DFT results

## Pb2ZrTiO6 [P4mm], Bi substituting for Pb (site 2 of 2), 1 in 8
DFT-LDA results
remark: doubtful: it includes the strain energy of another functional's geometry
energy of substitution: 1.34 eV